surface reaction SiH2I2* → SiHI2* + H* over NiSi(111) (Ni/Si termination) at a Me-amd coverage of 1.9 per nm², 1.54 nm² cell, Me-amd: N,N'-dimethylacetamidinate / optB88-vdW//rev-vdW-DF2 (remark: the same calculation in rev-vdW-DF2 missed its lab check on clean surfaces' barriers; the layer rearranges into a higher form than its reference, and a lower one may exist; the search may have missed a lower arrangement of the layer; getting through the layer probably has a higher barrier; only an estimate, as no saddle converged) / reverse Ea relative to isolated adsorbed products: 1.54 eV / apparent activation energy relative to the gas-phase reactant: -0.47 eV
MoOCl3* → MoOCl2* + Cl* on Si-terminated Mo3Si(110) with 17.7 Si/nm² preadsorbed, 1.35 nm² of surface per periodic cell / optB88-vdW//rev-vdW-DF2 (remark: the same calculation in rev-vdW-DF2 missed its lab check on clean surfaces' barriers; the surface itself rearranges; the layer rearranges into a higher form than its reference, and a lower one may exist; the search may have missed a lower arrangement of the layer; only an estimate, as no saddle converged) / reverse Ea relative to isolated adsorbed products: 0.39 eV / apparent activation energy relative to the gas-phase reactant: -2.80 eV / ΔΔE_TS (covered − clean, each vs. gas phase): 0.26 eV
reaction CuI* → Cu* + I* on Al-terminated θ-CuAl2(001) precovered with 6.8 I per nm², 1.46 nm² of surface per periodic cell / RPBE//rev-vdW-DF2 (remark: the surface itself rearranges; an adsorbed atom has sunk below the surface; an adsorbed state may be short-lived; the saddle has no imaginary mode on a rigid slab; the saddle is mainly another motion than the bond's breaking; a reactant or product has no intact minimum) / reverse Ea relative to isolated adsorbed products: 0.20 eV
CH3OH(ads) → CH2OH(ads) + H(ads) on Mo(321) at a CO precoverage of 9.0 nm⁻², 1.11 nm² of surface per periodic cell / rev-vdW-DF2 (remark: this method missed its lab check on clean surfaces' barriers; the layer rearranges into a higher form than its reference, and a lower one may exist; the layer has a lower arrangement that the search missed; the search may have missed a lower arrangement of the layer) / reverse Ea relative to isolated adsorbed products: 0.98 eV
the reaction Si3H8* → SiH3SiH2* + SiH3* on Si-terminated tetragonal MoSi2(112) precovered with 8.1 Cl per nm², 1.24 nm² cell / RPBE//rev-vdW-DF2 (remark: the surface itself rearranges; the layer rearranges into a higher form than its reference, and a lower one may exist; the layer has a lower arrangement that the search missed; may include a further rebuilding of the surface; DFT didn't follow the whole path) / reverse Ea relative to isolated adsorbed products: 2.19 eV
the reaction HCOOH* → HCO* + OH* on Ru(0001) precovered with 0.6 cymene per nm², 1.59 nm² cell, cymene: p-cymene / r²SCAN+rVV10//rev-vdW-DF2 (remark: the same calculation in rev-vdW-DF2 missed its lab check on clean surfaces' barriers; an adsorbed state may be short-lived) / reverse Ea relative to isolated adsorbed products: 0.80 eV
HI* dissociation into H* and I* on Cl-precovered, Si-terminated tetragonal WSi2(112) (4.8 Cl/nm²), 1.24 nm² of surface per periodic cell / RPBE//rev-vdW-DF2 (remark: the surface itself rearranges; the layer rearranges into a higher form than its reference, and a lower one may exist) / reverse Ea relative to isolated adsorbed products: 1.23 eV
SiH4* → SiH3* + H* over Si-terminated TaSi2(10-12) in the presence of 3.9 N(CH3)2 per nm², 1.53 nm² of surface per periodic cell / optB88-vdW//rev-vdW-DF2 (remark: the same calculation in rev-vdW-DF2 missed its lab check on clean surfaces' barriers; the surface itself rearranges; the layer rearranges into a higher form than its reference, and a lower one may exist) / reverse Ea relative to isolated adsorbed products: 0.58 eV
elementary step CH3C(O)CHC(CH2)O* → CH3C(O)CHCCH2* + O* on the Si-precovered (15.3 per nm²) Si-terminated IrSi(011) surface, axes b < a < c, 1.57 nm² of surface per periodic cell / r²SCAN+rVV10//rev-vdW-DF2 (remark: the same calculation in rev-vdW-DF2 missed its lab check on clean surfaces' barriers; the surface itself rearranges; the barrier may be too high, as the path starts above the reactants' lowest state; the layer is metastable) / reverse Ea relative to isolated adsorbed products: 2.26 eV
reaction Al(CH3)3* → Al(CH3)2* + CH3* on Al-terminated RuAl(100) precovered with 1.9 chd per nm², 1.61 nm² cell, chd: 1,3-cyclohexadiene / r²SCAN+rVV10//rev-vdW-DF2 (remark: the same calculation in rev-vdW-DF2 missed its lab check on clean surfaces' barriers; the program warned about an electronic state) / reverse Ea relative to isolated adsorbed products: 0.75 eV
the reaction CH3OH* → CH3O* + H* on Ir(211) precovered with 9.1 CO per nm², 1.09 nm² cell / RPBE//rev-vdW-DF2 / reverse Ea relative to isolated adsorbed products: 0.29 eV / ΔΔE_TS (covered − clean, each vs. gas phase): 1.14 eV
reaction SiH2Cl2* → SiH2Cl* + Cl* on Si-terminated PtSi(011) (axes b < a < c) precovered with 17.7 Pt per nm², 1.58 nm² of surface per periodic cell / optB88-vdW//rev-vdW-DF2 (remark: the same calculation in rev-vdW-DF2 missed its lab check on clean surfaces' barriers; an adsorbed state may be short-lived; the path may rise further; only an estimate, as no saddle converged; further bonds break past the saddle) / reverse Ea relative to isolated adsorbed products: 0.80 eV
the reaction SiHCl3* → SiHCl2* + Cl* on Si-terminated C54-TiSi2(111) precovered with 8.8 Si per nm², 1.36 nm² cell / RPBE//rev-vdW-DF2 / reverse Ea relative to isolated adsorbed products: 1.52 eV / apparent activation energy relative to the gas-phase reactant: 1.38 eV
the reaction SiH3Cl* → SiH3* + Cl* on Co/Si-terminated CoSi(100) precovered with 4.3 PF3 per nm², 1.17 nm² cell / optB88-vdW//rev-vdW-DF2 (remark: the same calculation in rev-vdW-DF2 missed its lab check on clean surfaces' barriers) / reverse Ea relative to isolated adsorbed products: 0.87 eV / apparent activation energy relative to the gas-phase reactant: -0.31 eV / ΔΔE_TS (covered − clean, each vs. gas phase): 0.80 eV
splitting of surface-bound SiH3Cl into adsorbed SiH2Cl and one hydrogen adatom on the silicon-terminated (10-12) face of NbSi2 precovered with 5.2 iodine atoms per square nanometer, 1.53 nm² of surface per periodic cell / RPBE//rev-vdW-DF2 (remark: the saddle has no imaginary mode on a rigid slab; the layer rearranges into a higher form than its reference, and a lower one may exist; getting through the layer probably has a higher barrier) / reverse Ea relative to isolated adsorbed products: 0.66 eV / apparent activation energy relative to the gas-phase reactant: 0.54 eV
the reaction SiH3CH3* → SiH2CH3* + H* on Ru/Si-terminated CsCl-type RuSi(110) precovered with 3.1 PF3 per nm², 0.97 nm² cell / optB88-vdW//rev-vdW-DF2 (remark: the same calculation in rev-vdW-DF2 missed its lab check on clean surfaces' barriers) / reverse Ea relative to isolated adsorbed products: 0.46 eV / apparent activation energy relative to the gas-phase reactant: -0.92 eV / ΔΔE_TS (covered − clean, each vs. gas phase): 0.19 eV